DFT results

The (110) surface of GaP (gallium(III) phosphide) (21.1 Å film) was studied in PBEsol, where its average nearest-neighbour interatomic distance equals 2.344 Å, its separation of the film's two opposite outermost atomic planes equals 19.64 Å and its min. internuclear distance equals 2.318 Å.
Within PBE, PtCuAl3 (P3m1) is found to have a unit-cell parameter a of 4.235 Å, a lattice parameter c of 5.073 Å, a mass per unit volume of 7.156 g/cm3, an average nearest-neighbour interatomic distance of 2.492 Å and a min. internuclear distance of 2.457 Å.
Within PBE, neutral V_Li in ordered Cs0.5Li0.5Br (P4/nmm) (32-atom cell, from the pure elements) is found to have an energy of formation of 3.77 eV.
Within PBEsol, neutral C_i in W2MoN3 (P-6m2) (24-atom cell) is found to have a DOS within ~0.4 eV of EF of 0.373 states/eV per atom.
Within HSE06, Sb substituting for Te in a sheet of WTe2 (under +1% of biaxial strain in its plane, 7.14% Sb) (remark: doubtful: the moment doesn't fit the electron count, so bands are partly filled on this k-mesh) is found to have a calculated largest energy gap near the Fermi level of 1.208 eV, a calculated highest occupied to lowest unoccupied eigenvalue gap of 0.000 eV, a net magnetic moment of the simulation cell (spin only) of 0.501 μB and a max. atomic spin moment ms of 0.070 μB.
Within PBEsol, In4O3Te3 (P1) (remark: doubtful: it relaxed to a cell whose proportions differ from the given one's by over 8%) is found to have a DOS within ~0.4 eV of EF of 0.064 states/eV per atom.
NaH3SeO5 (Cc) was studied in r2SCAN (remark: doubtful: two programs disagree under PBEsol), where its harmonic mean of the directional hole effective masses equals 6.313 m_e.
Within PBE+rVV10L, Ag2Co2AlGaO6 (Pmm2) (remark: not the ground state) is found to have a magnetization M of 0.51 μ_B/atom.